compound  space group  system  functional  remark  work function [eV]
orthorhombic CuS2  Pnnm  (100) face, 4.7 Å thick film  PBE  -  5.22
orthorhombic ordered NiGe0.5Si0.5  Pmc2_1  (010) face, 5.6 Å thick film  BLYP  -  3.87
MoSeTe  -  two-dimensional crystal  PBE  -  4.70
FeTeSe  Pmn21  (100) surface, 3.8 Å film  MS2  doubtful  5.04